First-principles data

## ordered CuTe₀.₅Se₀.₅ in P-6m2, No. 187
AM05 results
volume: 18.6 Å³/atom